Calculated properties

- BaHgAsF (#129), at 1.5 GPa: PET-MAD-S 1.6 (machine-learned potential) cell volume per atom 22.8 Å^3/atom